DFT results

We ran rev-vdW-DF2//r2SCAN+rVV10 on GeCl4 adsorbed on amorphous SiO2 with 4.1 OH per nm² (coverage 0.69 per nm², intact) (remark: the same calculation in r2SCAN+rVV10 missed its lab check; one small patch, and a learned potential made the glass; the surface is metastable, as it has a lower form) and found that its E_slab+ads − E_slab − E_ads,free is -0.58 eV.